First-principles data

DFT (r2SCAN) run on HfTaPd6 (space group P4/mmm), (112) surface finished: work function = 4.74 eV
RPBE run on AcZn (space group Pm-3m), (110)-oriented surface (remark: on (110), next to Ac and Zn) finished: barrier to splitting gaseous N2 in RPBE = 0.82 eV, energy of N2's fragments side by side in RPBE = -1.65 eV
DFT (r2SCAN) run on Mg2SiN4 (space group P-4) finished: volume = 12.2 Å³/atom
DFT (r2SCAN) run on Sc11Ga20TcO48 (space group F222) finished: theoretical band gap = 1.75 eV
DFT (r2SCAN) run on ScRhAl5 (space group P4/mmm), interstitial Si finished: change of the cell's net moment with one Si atom added = 0.00 μB
DFT (r2SCAN) run on LaPd2Cu (space group I4/mmm), (112) surface finished: surface energy = 0.84 J/m2
DFT (r2SCAN) run on Y4AgSe3 (space group Cmmm), neutral missing Y atom (v_Y) finished: change of the net moment by a vacancy = 0.00 μB
hybrid DFT (HSE06) run on Ca2PF (space group R-3m) finished: theoretical least direct gap = 1.98 eV
r2SCAN with independent particles and HSE06's gap, at 589 nm run on BaHI (space group P4/nmm), gap: HSE06, wavelength: 589, thickness: 500 finished: refractive index at 589 nm, if that lies below the direct gap = 2.10, birefringence at 589 nm, if that lies below the direct gap = 0.001
DFT (r2SCAN) run on ZrNb5C5 (space group C2/m), dilute limit of N doping finished: heat of solution of N on C's site = -2.75 eV, heat of solution of N on C's site at saturation = 0.35 eV, change of volume by one atom of N on C's site = -1.3 Å³
DFT (r2SCAN) run on Ba5Co5O14 (space group P-3m1), (11-20) surface finished: surface energy = 0.91 J/m2
RPBE run on V11Ge8 (space group Pnma), (100) surface finished: adsorption energy of whole N2 in RPBE = -0.96 eV
DFT (r2SCAN) run on Zr2Nb2Rh (space group I4/mmm) finished: bulk modulus = 152 GPa
r2SCAN+rVV10 run on BaMg11Hg (space group C2/m) finished: net moment = 0.00 μB/atom
DFT (r2SCAN) run on Zr4Ta2C5 (space group R-3m) finished: net moment = 0.00 μB/atom
r2SCAN+rVV10 run on CdAlSbTe (space group R3m), (11-20)-oriented surface finished: surface energy = 0.52 J/m2